| formula | space group | system | functional | result | lab value |
|---|---|---|---|---|---|
| barium iodate | Cc | - | r²SCAN+rVV10 | bulk modulus 35 GPa | - |
| YMg4Zr4 | I4/mmm | spin-orbit: if heavy | linear response in r²SCAN | electron-phonon coupling λ 0.71 | - |
| AlB2-type scandium diboride | P6/mmm | - | r²SCAN | energy of formation -0.9 eV/atom | formation enthalpy -63.3 kcal/mol (298 K) |
| Cs2BaGeCl6 | P2_1/c | - | r²SCAN+rVV10 | calculated band gap 4.0 eV | - |
| hafnium tin sulfide HfSnS4 | P-3m1 | - | HSE06+D3 | calculated least direct gap 2.49 eV; density 5.48 g/cm³ | - |
| IrB | F-43m | - | HSE06+D3 | calculated least direct gap 0.56 eV; calculated band gap with spin-orbit coupling 0.06 eV; density 13.58 g/cm³; energy above competing phases 456 meV/atom | - |
| zinc molybdenum nitride ZnMoN2 | P6_3/mmc | - | r²SCANh, of the electrons alone, at long wavelengths | birefringence 0.830; refractive index 3.536 | - |
| rhombohedral CaC6 | - | - | r²SCAN with the coupling to phonons | Sommerfeld coefficient γ in r2SCAN, with any correction for spin-orbit coupling 6.08 mJ/(mol K²) | - |
| titanium tin oxide Ti2SnO6 | C2/c | - | r²SCAN | net moment 0.0 μB/atom | - |
| Ca2WO5 | P21 | - | r²SCAN+U | calculated least direct gap 3.60 eV | - |
| copper mercury indium telluride CuHgInTe3 | P2_1 | - | HSE06 | calculated band gap 0.7 eV | - |
| ZrWRe2N6 | Ama2 | - | r²SCAN | volume 12 Å³/atom | - |